SrNi₂Ga₂ (P4/nmm) by r2SCAN meta-GGA -> average net Bader charge per Sr atom 1.36 e, average net Bader charge per Ni atom -0.58 e, average net Bader charge per Ga atom -0.10 e
Ra2NCl (R-3m) by r²SCAN+rVV10 -> average net Bader charge per Ra atom 1.39 e, average net Bader charge per N atom -1.92 e, average net Bader charge per Cl atom -0.87 e
LiCaMgSiN₃ (C2/m) by r2SCAN meta-GGA -> average net Bader charge per Li atom 0.88 e, average net Bader charge per Ca atom 1.48 e, average net Bader charge per Mg atom 1.69 e, average net Bader charge per Si atom 3.13 e, average net Bader charge per N atom -2.39 e
4H-barium manganite (P6₃/mmc) by r²SCAN+U -> average net Bader charge per Ba atom 1.61 e, average net Bader charge per Mn atom 1.96 e, average net Bader charge per O atom -1.19 e
CuMnSnS₄ (Imma) by r2SCAN meta-GGA -> average net Bader charge per Cu atom 0.62 e, average net Bader charge per Mn atom 1.33 e, average net Bader charge per Sn atom 1.68 e, average net Bader charge per S atom -0.91 e
La₈GaGe₅ (I4̄) by r2SCAN meta-GGA -> average net Bader charge per La atom 1.36 e, average net Bader charge per Ga atom -1.63 e, average net Bader charge per Ge atom -1.85 e
Pt₄SnSi (R3̄m) by r2SCAN meta-GGA -> average net Bader charge per Pt atom -0.69 e, average net Bader charge per Sn atom 0.99 e, average net Bader charge per Si atom 1.78 e
Nb₃B₃C (Cmcm) by r2SCAN meta-GGA -> average net Bader charge per Nb atom 1.46 e, average net Bader charge per B atom -0.84 e, average net Bader charge per C atom -1.86 e
Na₃Bi₂ScTe₆ (C2/m) by r²SCAN+rVV10 -> average net Bader charge per Na atom 0.85 e, average net Bader charge per Bi atom 0.89 e, average net Bader charge per Sc atom 1.73 e, average net Bader charge per Te atom -1.01 e
Li2MgSnCl6 (R3) by r2SCAN meta-GGA -> average net Bader charge per Li atom 0.92 e, average net Bader charge per Mg atom 1.75 e, average net Bader charge per Sn atom 1.37 e, average net Bader charge per Cl atom -0.82 e
V3Pd5 (Cmmm) by r2SCAN meta-GGA -> average net Bader charge per V atom 1.09 e, average net Bader charge per Pd atom -0.65 e
Sr₂InSn (P2₁/m) by r2SCAN meta-GGA -> average net Bader charge per Sr atom 1.35 e, average net Bader charge per In atom -1.14 e, average net Bader charge per Sn atom -1.55 e